Compound  Space group  System  Functional  Remark  Result
trigonal InAlP2  P3m1, trigonal  -  MACE-MPA-0 (machine-learned potential)  -  enthalpy of formation -0.39 eV atom⁻¹
orthorhombic CsCu2Cl3  Cmcm, orthorhombic  (001) in-plane biaxial strain of +4.5%, no out-of-plane cell relaxation  PBE  doubtful  hole eff. mass (directional harmonic avg.) 4.596 m0
TmMn5Ga7  Imm2  -  PBE  -  unit-cell parameter a 5.154 Å; unit-cell parameter b 8.644 Å; cell length c 8.689 Å
monoclinic In2TeSe  Cm, monoclinic  ε_biax = -3.6% in the (001) plane  PBE+D3(BJ)  -  longest In–neighbour distance in the first coordination sphere 2.816 Å; relative change in the (001) interplanar spacing 2.666 %